DFT results

Compound, Theory, Remark, Bond dissociation energy at 0 K [eV]
reaction Cu(NH₃)(g) → Cu(g) + NH₃(g), CCSD(T)//ωB97X-D3(BJ), not checked against measurements, 0.58
V(NH₂)₂ + NH₂ dissociation channel of the isolated V(NH₂)₃ molecule, PBE0-D3(BJ)//ωB97X-D3(BJ), not checked against measurements, 3.35
vapor-phase elimination of atomic I from CClI₃ to give CClI₂, B2GP-PLYP-D3(BJ)//ωB97X-D3(BJ), not checked against measurements, 1.65
vapor-phase elimination of atomic Cl from CrOCl to give CrO, ωB97M-V//ωB97X-D3(BJ), not checked against measurements, 4.35